Computed values

compound, system, theory, remark, result
Sb_Ru defect 1.3 Å beneath the Al-terminated (100) surface of RuAl, -, RPBE on rescaled rev-vdW-DF2 geometries, "the same calculation in rev-vdW-DF2 missed its lab check on pure metals; metastable, as the impurity lies over 1 eV lower away from the site", "energy change on replacing one ruthenium atom with antimony drawn from gaseous SbH3 less 3/2 H2, the removed atom going to solid ruthenium 1.86 eV; ΔE_seg (this site minus the equivalent site at 4.3 Å depth) 1.20 eV"
pristine (001) facet of C54-type TiSi2, "intact adsorbed Si2Cl6, adsorption density 0.64 nm⁻²", r²SCAN on r²SCAN+rVV10 geometries, "the thin slab distorts; the surface is metastable, as it has a lower form; partly dissociated, with a bond stretched by over 18%; at best metastable, as a reacted form is lower; a bond of the surface opens", electron work function (EWF) with adsorbate 4.48 eV